DFT results

PBEsol run on Si diffusion along the Σ9 (114)[1-10] symmetric tilt grain boundary in bcc Mo (remark: the same calculation in r2SCAN missed its lab check; may depend on the cell's width) finished: E_m^[22-1] (Si interstitial/interstitialcy) = 3.04 eV
PBEsol run on Si diffusion along the (10-12)[1-210] symmetric tilt grain boundary in hcp Ru (remark: the same calculation in r2SCAN missed its lab check; may depend on the cell's width) finished: E_m^[10-1-1] (Si interstitial/interstitialcy) = 3.14 eV